At the r²SCAN level, NaLiBe$_{2}$P$_{2}$ (P$\bar{3}$m1) shows a volume of 15.5 Å³/atom.
At the PET-OMat-S (machine-learned potential) level, YLaO$_{3}$ (R32) shows a volume of 16.2 Å³/atom.
According to PBEsol, CuAgB$_{2}$S$_{2}$Se$_{2}$ (C2) (+1.6% biaxial strain in the (010) plane) has a volume of 16.2 Å³/atom.
At the PET-OMAD-S (machine-learned potential) level, Ga$_{2}$SSe$_{2}$ (Imm2) shows a volume of 23.5 Å³/atom.
At the r2SCAN+rVV10 level, TaReS3Te (P3m1) shows a volume of 19.8 Å³/atom.
According to r²SCAN, NbTi$_{4}$Mo (P3m1) has a volume of 16.7 Å³/atom.
According to r²SCAN, Mg$_{2}$CdZnO$_{4}$ (I$\bar{4}$2m) has a volume of 12.8 Å³/atom.
At the MS1 level, CsO$_{2}$Cl (Cmcm) shows a volume of 24.6 Å³/atom.